At the LAK on r2SCAN geometries level, a Zn atom (bonded to 4 O; 3.01 Å from the defect) at an O vacancy holding one H (charge +1; as H on metal; the missing O was bonded to 2 In and 2 Zn; nearest metals Zn at 1.8 Å, In at 2.2 Å, In at 2.4 Å, Zn at 2.6 Å and Zn at 3.0 Å) in amorphous In-Zn oxide (In:Zn = 1:3) (remark: such values missed their lab check; a learned potential made the glass; the sign means little, as η is near 1) shows a quadrupole coupling C_Q of ⁶⁷Zn of -14.7 MHz.
At the HSE06 on r2SCAN geometries level, a Zn atom (bonded to 4 O; 3.14 Å from the defect) at interstitial H (charge -1; as a hydroxyl; nearest metals Ga at 2.4 Å, In at 2.5 Å, In at 2.7 Å, In at 2.9 Å and In at 3.1 Å) in InGaZnO4 with an amorphous structure (remark: such values missed their lab check; a learned potential made the glass; metals trap two of the electrons, and in HSE06 such forms are almost never as stable as charge +1; includes a lasting rearrangement of the glass) shows a quadrupole coupling C_Q of ⁶⁷Zn of 30.4 MHz.
At the HSE06 on r2SCAN geometries level, a Zn atom (bonded to 4 O at 1.90 to 2.11 Å) in amorphous InZnO_x (In/Zn = 1/5) (pristine structure from quench run 1) (remark: such values missed their lab check; a learned potential made the glass) shows a quadrupole coupling C_Q of ⁶⁷Zn of -26.3 MHz.
At the r2SCAN level, a Zn atom (bonded to 4 O; 1.68 Å from the defect) at an O vacancy (charge 0; the missing O was bonded to 2 In, 1 Ga and 1 Zn; nearest metals Zn at 1.7 Å, Ga at 1.7 Å, In at 2.6 Å, In at 3.0 Å and In at 3.7 Å) in a-InGaZnO (In:Ga:Zn = 3:2:1) (remark: such values missed their lab check; a learned potential made the glass; the sign means little, as η is near 1) shows a quadrupole coupling C_Q of ⁶⁷Zn of -12.0 MHz and a field-gradient asymmetry η of 1.